According to RPBE, Ga at the Σ5 (001) twist grain boundary in fcc Cu (one solute atom per 0.64 nm²) (remark: the same calculation in r2SCAN missed its lab check) has a segregation energy from a substitutional site in bulk Cu (negative if bound) (most stable site) of -0.11 eV.